DFT results

[r2SCAN+rVV10] layered hexagonal phase of AlN containing indium at 4.17% and yttrium at 4.17% of the cation sites, constrained to stay flat, stress-free, one quasi-random Al44In2Y2N48 cell: mean qB(Al) = 2.52 e, mean qB(In) = 1.64 e, mean qB(Y) = 1.96 e, mean qB(N) = -2.46 e
[r2SCAN molecular dynamics] reconstructed amorphous InGaZnO₄ with OH, recoil ejection of Zn from the surface, kick along the outward normal to the Zn atom, which has 4 Zn-O bonds to the surface and lies 1.66 Å below the highest atom, 1.16 nm² cell at 0 K, one trajectory after a recoil of 14.99 eV, the departing fragment being the kicked atoms with any ligands that hung on them, less any that have broken away (remark: a learned potential made the glass): spin moment integrated in the departing fragment's atomic spheres at 70.69 fs = 0.17 μB, spin moment integrated in the departing fragment's atomic spheres at 90.19 fs = 0.08 μB, spin moment integrated in the departing fragment's atomic spheres at 111.19 fs = 0.02 μB, spin moment integrated in the departing fragment's atomic spheres at 154.89 fs = 0.01 μB
[r2SCAN+rVV10] bare Mo(110), band of the up-and-down vibration of H bonded to three Mo (mixed with the in-plane vibration of H bonded to three Mo; the lower in wavenumber of 2 such; one mode per cell) at the reacting site before the step SiH2* → SiH* + H* (earlier: SiH4 dissociates at its bond to H, then the fragment gives H to the face), 1.1 nm² cell: relative contribution of the named vibration to the band = 78 %
[r2SCAN with semicore states] amorphous oxide of In and Ga in the atomic ratio 1:2, O atom (bonded to 1 In and 2 Ga at 1.82 to 2.22 Å), defect-free, quenched sample 6 (remark: such values missed their lab check; a learned potential made the glass): ¹⁷O quadrupolar coupling constant C_Q = 5.01 MHz
[r2SCAN with semicore states] amorphous In-Ga-Zn-O (In:Ga:Zn = 1:3:2), Ga atom (bonded to 4 O at 1.83 to 1.89 Å) (the lower in coupling of 2 such), defect-free, quenched sample 8 (remark: such values missed their lab check; a learned potential made the glass): ⁷¹Ga quadrupole coupling C_Q (eQV_zz/h) = -8.4 MHz
[PBEsol (partly with r2SCAN force constants) + T-matrix] sapphire (Al₂O₃), nickel at the aluminum position (Ni_Al), charge -1, 2 unpaired electrons (remark: not checked against measurements; the defect's scattering is probably a little low; a charged defect's resonance can depend on the cell's size; leaves out scattering by the defect's spin or reorientation): f_res,min from the phonon scattering phase shifts, sharp or broad resonance = 7.2 THz
[BEEF-vdW on rescaled rev-vdW-DF2 geometries] atomic F adsorbed as a layer on the Si-terminated (011) face of PtSi, axes b < a < c, 5.1 F atoms/nm² (remark: the same calculation in rev-vdW-DF2 missed its lab check on pure metals): mean E_ads per F from HF(g) with release of ½ H₂(g), negative for exothermic adsorption = -1.82 eV
[r2SCAN+rVV10] otherwise bare Si(001)(2×1) capped by a single Ge layer, band of the symmetric Ge-Si stretch of SiH2 bonded to two Ge (one mode per cell) at the reacting site before the step SiH2* → SiH* + H* (bridging neighbouring atoms of two dimers in one row (Ge and Ge)), 2.4 nm² cell: mean length of the bonds involved in the stretch = 2.445 Å, longitudinal Cartesian force constant between the bonded atoms = 6.1 eV/Å²